First-principles data

| formula | symmetry | case | functional | result |
|---|---|---|---|---|
| LN-type ZnSnO3 | - | +3.6% uniaxial deformation along [1-100] | DFT-PBEsol | E_strain 9.319 meV/atom; uniaxial stress σ (positive in tension) 7.422 GPa |
| Sr2Ca2MgCdP4 | Cm, #8 | -1% uniaxial deformation along [100] | DFT-PBEsol | hole conductivity effective mass (directional harmonic mean) 0.395 m₀; E_strain 0.543 meV/atom; uniaxial stress σ (positive in tension) -0.684 GPa |
| PbZrO3 | Pbam | +1% biaxial strain in the (001) plane | DD-PBE0 | calculated electronic band gap 4.08 eV |
| Cu2RhCo4Ni intermetallic | P4/mmm, #123 | - | DFT-PBEsol | c11 282.6 GPa; c12 203.6 GPa; c13 174.8 GPa; c33 286.3 GPa; c44 131.6 GPa; VRH Poisson's ratio 0.320 |